Simulation summary

## PhSH adsorbed on bare Cu(111), undissociated, 1.14 molecules/nm²
r2SCAN+rVV10 results
Bader charge on the adsorbate (net, positive for electron loss): 0.05 e
adsorbate-induced work function change: -1.06 eV

## NH adsorbed on the α-cristobalite SiO₂ (101) surface (4.9 single silanols nm⁻²), undissociated, 0.61 molecules/nm²
r2SCAN+rVV10 results
remark: at best metastable, as a reacted form is lower in r2SCAN+rVV10
Bader charge on the adsorbate (net, positive for electron loss): 0.01 e
E_vac(after adsorption) − E_vac(before adsorption): -0.14 eV
adsorbate spin magnetic moment from Hirshfeld partitioning (absolute value): 1.92 μ_B